Within r2SCAN, ZrVF6 [Fm-3m] is found to have an E_form of -3.67 eV/atom. Within HSE06, CaZn2P2 [P-3m1] is found to have an E_form of -0.81 eV/atom. SrCaAu2Ge2 [P-6m2] was studied in r2SCAN, where its E_form equals -0.77 eV/atom. Within r2SCAN, Sc2Pt2Sn [Immm] is found to have an E_form of -1.06 eV/atom. tellurium [I4/mmm] was studied in PBE, where its E_form equals 0.17 eV/atom. When Te (amorphous) is measured, the formation enthalpy is 2.7 kcal/mol (298 K, relative to crystalline Te). RbNdSe2 [R-3m] was studied in r2SCAN+rVV10, where its E_form equals -2.02 eV/atom. Within r2SCAN, Rb2NaHoF6 [I4/m] is found to have an E_form of -3.61 eV/atom. Within r2SCAN+rVV10, K2TlInTe4 [I-42m] is found to have an E_form of -0.77 eV/atom. Lu2TaO5(OH) [Pc] was studied in HSE06, where its E_form equals -3.05 eV/atom. Li2MgF4 [P4122] was studied in r2SCAN, where its E_form equals -3.44 eV/atom. Within r2SCAN, EuPdH2 [P4/mmm] is found to have an E_form of -0.61 eV/atom. Within r2SCAN, RbTaTeO6 [Imma] is found to have an E_form of -2.15 eV/atom. Within HSEsol, Au3InCl6 [R-3] is found to have an E_form of -0.61 eV/atom. CaEu4N3 [R3m] was studied in r2SCAN, where its E_form equals -0.98 eV/atom. Within r2SCAN, Mn2RuPt [I4/mmm] is found to have an E_form of -0.40 eV/atom. KNiCoSe2 [C222] was studied in r2SCAN+rVV10, where its E_form equals -0.62 eV/atom.